Q: What does HSE06-D3(BJ)//r2SCAN+rVV10 give for the reaction SiH3* → SiH3(g) (desorption of a radical) at a surface C atom at a step's edge on otherwise H-covered 4H-SiC(0001) with bilayer steps (a neighbouring C bears H, 2.62 nm² cell) (remark: not checked against measurements)?
A: The desorption energy is 3.67 eV.